r2SCAN gives LaScIr2Al (I-4m2) an occupation n_5d per La atom of 2.0, a centroid of the occupied La 5d PDOS (EF = 0) of -2.86 eV, an occupation n_4f per La atom of 0.2, a centroid of the occupied La 4f PDOS (EF = 0) of -2.23 eV, an occupation n_3d per Sc atom of 1.8 and a centroid of the occupied Sc 3d PDOS (EF = 0) of -2.51 eV. r2SCAN gives Ni₈As (I4/mmm) an occupation n_3d per Ni atom of 8.8, a centroid of the occupied Ni 3d PDOS (EF = 0) of -2.18 eV, an occupation n_4s per As atom of 1.7, a centroid of the occupied As 4s PDOS (EF = 0) of -12.71 eV, an occupation n_4p per As atom of 3.8 and a centroid of the occupied As 4p PDOS (EF = 0) of -5.82 eV. r2SCAN predicts that Pd₄Au₂Zn₃ (C2/m) has an occupation n_4d per Pd atom of 9.5, a centroid of the occupied Pd 4d PDOS (EF = 0) of -2.65 eV, an occupation n_5d per Au atom of 9.8, a centroid of the occupied Au 5d PDOS (EF = 0) of -4.76 eV, an occupation n_3d per Zn atom of 10 and a centroid of the occupied Zn 3d PDOS (EF = 0) of -7.34 eV. r2SCAN gives La₃Ni₂Cu₄ (C2/m) an occupation n_5d per La atom of 2.3, a centroid of the occupied La 5d PDOS (EF = 0) of -2.34 eV, an occupation n_4f per La atom of 0.2, a centroid of the occupied La 4f PDOS (EF = 0) of -1.88 eV, an occupation n_3d per Ni atom of 8.9 and a centroid of the occupied Ni 3d PDOS (EF = 0) of -1.57 eV.